Calculated properties

Crystal	Symmetry	Functional	Result
La<sub>5</sub>In<sub>2</sub>	C2/c	r²SCAN	electrons per atom (filled shells, In 5p) 2.1; band centre from the Fermi level (filled shells, In 5p) -1.31 eV
Cs4GeSe4	P42/nmc	r²SCAN+rVV10	electrons per atom (filled shells, Cs 5p) 6.0; band centre from the valence band top (filled shells, Cs 5p) -8.11 eV; electrons per atom (filled shells, Ge 4s) 1.3; band centre from the valence band top (filled shells, Ge 4s) -8.97 eV; electrons per atom (filled shells, Ge 4p) 2.3; electrons per atom (filled shells, Se 4p) 5.0